Simulation summary

LDA predicts that orthorhombic K3Na6As2P (Immm) (+1.5% biaxial strain in the (010) plane) has a calculated min. direct gap of 0.381 eV.